{"compound": "Zr5O2", "space_group": "C2/c, monoclinic", "method": "r²SCAN", "hyperbolic bandwidth [eV]": 0.00, "metric chroma (C*)": 2, "CIELAB L*": 76, "a* (CIE 1976 L*a*b*)": -1, "CIELAB b*": 1, "smallest principal plasma frequency ħω_p [eV]": 1.72}
{"compound": "TaTi2C3", "space_group": "P-3m1, trigonal", "method": "r²SCAN", "hyperbolic bandwidth [eV]": 0.00, "metric chroma (C*)": 6, "CIELAB L*": 69, "a* (CIE 1976 L*a*b*)": -3, "CIELAB b*": -6, "smallest principal plasma frequency ħω_p [eV]": 5.35}
{"compound": "Hg2Ac", "space_group": "P6/mmm, hexagonal", "method": "r²SCAN", "hyperbolic bandwidth [eV]": 0.00, "metric chroma (C*)": 6, "CIELAB L*": 77, "a* (CIE 1976 L*a*b*)": 6, "CIELAB b*": 0.0, "smallest principal plasma frequency ħω_p [eV]": 4.31}
{"compound": "PtMn3Ti4", "space_group": "Pmmm, orthorhombic", "method": "r²SCAN", "hyperbolic bandwidth [eV]": 0.00, "metric chroma (C*)": 2, "CIELAB L*": 78, "a* (CIE 1976 L*a*b*)": 2, "CIELAB b*": 0.0, "smallest principal plasma frequency ħω_p [eV]": 3.49}